Task: estimate the r2SCAN result for BaNb₃O₆ [P6₃/mcm].
Answer: ρ 5.65 g/cm³, energy relative to competing phases 22 meV per atom, cohesive energy of the solid 6.70 eV/atom and N(E_F) 0.18 per eV per atom